Computed values

B20 CoGe
functional: r2SCAN, from the Fermi surface
mean free-carrier plasma frequency ωpl: 0.95 eV